{"formula": "Hf4TiN5", "sg": "R-3m", "xc": "r2SCAN+rVV10", "least plasma energy over polarisations [eV]": 7.26, "share of sunlight that a flat surface absorbs [%]": 13, "plasmonic quality −ε1/ε2 at 633 nm": 5.13, "reflectance at 633 nm [%]": 91, "contrast of the reflectance between polarisations at 633 nm [points]": 1}
{"formula": "BaHfAs2", "sg": "P63/mmc", "xc": "r2SCAN+rVV10", "least plasma energy over polarisations [eV]": 1.84, "share of sunlight that a flat surface absorbs [%]": 60, "plasmonic quality −ε1/ε2 at 633 nm": 0.00, "reflectance at 633 nm [%]": 41, "transmittance of daylight through a film 10 nm thick [%]": 37, "contrast of the reflectance between polarisations at 633 nm [points]": 15}